Computed values

crystal  system  method  remark  size of the quadrupole coupling C_Q of ⁶⁷Zn (mean over 13 sites where that is Zn) [MHz]  size of the quadrupole coupling C_Q of ⁶⁷Zn (lowest of 13 sites where that is Zn) [MHz]  size of the quadrupole coupling C_Q of ⁶⁷Zn (highest of 13 sites where that is Zn) [MHz]  scatter (1σ) of the size of the quadrupole coupling C_Q of ⁶⁷Zn (over 13 sites where that is Zn) [MHz]
InGaZnO4 in a low-density amorphous state at 5.53 g/cm³  metal atom (of those within 4 Å) whose 1s level changes most at interstitial H (charge +1)  r2SCAN meta-GGA  such values missed their lab check; a learned potential made the glass; some sites aren't minima in HSE06; some sites include a lasting rearrangement of the glass  27.3  10.7  55.6  11.5